First-principles data

tetragonal TaRuCu2 (I4/mmm) was studied in DFT-r2SCAN, where its formation energy from the elements equals -0.11 eV per atom. Within DFT-r2SCAN, Zr6Ti4CuAg (I4/mmm) is found to have a formation energy from the elements of 0.01 eV per atom. Within SevenNet-l3i5 (machine-learned potential), orthorhombic ordered Mg0.5Hg0.5Se (Pmn2_1) is found to have a formation energy from the elements of -0.64 eV per atom. Within DFT-PBEsol, CdIn2SiO6 (R-3) is found to have a formation energy from the elements of -1.77 eV per atom. Within DFT-PBEsol, hexagonal KAuBr2 (P6_3/mmc) is found to have a formation energy from the elements of -0.95 eV per atom. cubic Ni2PbO4 (Fd-3m) was studied in DFT (LDA) (remark: doubtful: it includes the strain energy of another functional's geometry), where its formation energy from the elements equals -0.99 eV per atom. rhombohedral Mg4Rh3Cu (R-3m) was studied in PET-OMat-S (machine-learned potential), where its formation energy from the elements equals -0.41 eV per atom. trigonal In3Al3P5As (P3m1) was studied in DFT-PBEsol, where its formation energy from the elements equals -0.34 eV per atom. tetragonal Ti5Fe (P4/mmm) was studied in DFT-HSE06, where its formation energy from the elements equals 0.08 eV per atom. trigonal Be3Hg3S4Se2 (P3m1) was studied in PET-OMAD-S+D3(BJ) (machine-learned potential), where its formation energy from the elements equals -0.48 eV per atom. Within DFT-PBEsol, Hg2SiS4 (I-4) is found to have a formation energy from the elements of -0.41 eV per atom. hexagonal CaPtP (P-6m2) was studied in DFT (LDA), where its formation energy from the elements equals -1.20 eV per atom.